formula & space group & system & method & remark & result & measured \\
\hline
Bi2Hg3 & Pn-3m & - & DFT (PBE) & - & formation energy per atom 0.21 eV atom⁻¹ & - \\
Br3Cl3Cs2GeSn & Pmmm & (001) plane strained biaxially by +1.5% & DFT (PBEsol) & - & mean biaxial stress (tension positive) 0.876 GPa & - \\
As4LaMn4Rb & C2/m & - & WC & - & magnetic moment 0.00 μB/atom & - \\
C2Hf4N3Ta & R-3m & (0001) plane strained biaxially by +2.4% & DFT (PBEsol) & - & density of electronic states g(E) within roughly 0.2 eV on either side of the Fermi level 0.285 states/eV per atom; strain-induced change in total energy 20.47 meV atom⁻¹; mean biaxial stress (tension positive) 12.01 GPa & - \\
CdS3Se3Zn5 & Cm & (001) plane strained biaxially by -1% & DFT (PBEsol) & - & maximum distance from Zn to its first-shell neighbors 2.456 Å; lattice strain perpendicular to the (001) planes 1.023 % & - \\
B20 GeRh & - & - & DFT (PBEsol) & - & mass density 10.13 g/cm3; average nearest-neighbor distance 2.446 Å; lattice constant a 4.864 Å; ⟨dNN⟩ (Rh site, 13-fold coordination) 2.783 Å & a = 4.862 Å (FeSi type (B20)); GeRh (Pnma): density 9.7 g/cm³ (experimental, not X-ray) \\
LiNaNbO6Ta & R3 & +1% uniaxial deformation along [1-100] & GLLB-SC & doubtful & directionally averaged hole effective mass (harmonic mean) 3.848 m_e & - \\
α-MnO3Sr & P6_3/mmc & +0.8% uniaxial deformation along [1-100] & DFT (PBEsol) & not the ground state & magnetic moment 0.60 μB/atom & - \\